Calculations on an O atom (bonded to 2 In and 2 Zn; 3.63 Å from the defect) at an O vacancy holding one H (charge +1; as H on metal; the missing O was bonded to 3 In and 1 Zn; nearest metals In at 2.0 Å, In at 2.3 Å, Zn at 2.6 Å, In at 2.7 Å and In at 3.6 Å) in non-crystalline In-Zn oxide of metal composition In:Zn = 1:3 with HSE06 on r2SCAN geometries (remark: such values missed their lab check; a learned potential made the glass; the sign means little, as η is near 1) yield an electric quadrupole coupling constant C_Q of the O-17 nucleus of 2.68 MHz.